{"formula": "Mn4Rh8Al3Si", "sg": "Pm-3m", "xc": "PBEsol", "energy of mixing from MnRh2Al and MnRh2Si in the Fm-3m structure [meV/atom]": -19.84}